Calculated properties

SevenNet-0 (machine-learned potential) predicts that InLi2O4Sc in I-4m2, #119 has an E_form of -2.37 eV/atom.
PET-OMAD-S+D3(BJ) (machine-learned potential) predicts that a two-dimensional crystal of GaInS2 in R3m, #160 (1-layer) has an E_form of -0.55 eV/atom.
DFT (PBE) gives Al3InSb2As2 in Cmm2 an E_form of -0.25 eV/atom.
DFT (PBEsol) predicts that Co2FeMn in P4mm, #99 (remark: doubtful) has an E_form of 0.04 eV/atom.
DFT (PBE) predicts that GeHf3N8Sn2 in Pm, #6 (remark: doubtful) has an E_form of -0.57 eV/atom.
PET-OMAD-S (machine-learned potential) predicts that CsGaS2-mC16 in C2/c has an E_form of -1.09 eV/atom.
In the lab, InS (Pnnm) shows a formation enthalpy of -138.1 kJ/mol (298.15 K). PET-MAD-S 1.6+D3(BJ) (machine-learned potential) predicts that InS in R3m, #160 has an E_form of -0.76 eV/atom.
SevenNet-l3i5 (machine-learned potential) predicts that β-O7Si2Y2 has an E_form of -3.22 eV/atom.
DFT (PBE) gives HfTiNi2Sn2 in Pmn21 an E_form of -0.57 eV/atom.
DFT (PBEsol) gives Na2AgIn3S6 in C2/m an E_form of -0.75 eV/atom.
PW91 gives As3In4P in Amm2, #38 an E_form of -0.25 eV/atom.
r2SCAN meta-GGA predicts that Ge6Sc5Ta5 in Pm, #6 has an E_form of -0.59 eV/atom.
DFT (PBEsol) predicts that Ge2SiSn3 in P3m1, #156 has an E_form of 0.12 eV/atom.
PET-OMat-S (machine-learned potential) predicts that C4Nb3P2Ta3 in R32, #155 has an E_form of -0.22 eV/atom.
PBE+D3(BJ) predicts that NaTl-type LiZn in Fd-3m (remark: doubtful: it includes the strain energy of another functional's geometry) has an E_form of -0.23 eV/atom.
DFT (PBEsol) gives Li4Cd2SiGeO8 in Pm an E_form of -2.02 eV/atom.
DFT (PBEsol) predicts that CdHgTe2 in I-42d, #122 has an E_form of -0.26 eV/atom.
DFT (PBE) gives Al4AsP3 in Cm, #8 (remark: doubtful: it includes the strain energy of another functional's geometry) an E_form of -0.61 eV/atom.
As measured, NZr (Fm-3m) has a formation enthalpy of -365.3 kJ/mol (298.15 K). DFT (PBE) predicts that NZr in P63/mmc, #194 (remark: doubtful: it includes the strain energy of another functional's geometry) has an E_form of -1.41 eV/atom.
r2SCAN meta-GGA gives LaRhSi3 in I4mm an E_form of -0.87 eV/atom.
RPBE predicts that Ba3C in P63/mcm, #193 (remark: doubtful: it includes the strain energy of another functional's geometry) has an E_form of 0.33 eV/atom.
AM05 predicts that CoNiSi6Ti in P3m1, #156 has an E_form of -0.49 eV/atom.
r2SCAN meta-GGA predicts that PbHfS3 in Pnma (remark: doubtful: it includes the strain energy of another functional's geometry) has an E_form of -1.37 eV/atom.
DFT (PBE) predicts that AsFe4Li4P2Sb in I4mm, #107 (remark: doubtful: it includes the strain energy of another functional's geometry) has an E_form of -0.40 eV/atom.